Crystal; Functional; Remark; Result
gas-phase ion-pair formation e⁻ + IrMeF → IrMe⁺ + F⁻ + e⁻; ωB97M-V//ωB97X-D3(BJ); "not checked against measurements; a ground state's spin is unsure"; thermochemical threshold at 0 K 9.04 eV
*CH3NC(CH3)NCH → *CH3NC(CH3)NC + *H over Ir(111); harmonic transition-state theory on optB88-vdW//rev-vdW-DF2; the same calculation in rev-vdW-DF2 missed its lab check on barriers; "log10 of the forward rate constant in s⁻¹ at 200 °C 5.0; log10 of the forward rate constant in s⁻¹ at 300 °C 6.4; log10 of the forward rate constant in s⁻¹ at 400 °C 7.4; log10(k_rev/s⁻¹) at 300 °C, per site at unit coverages 4.4"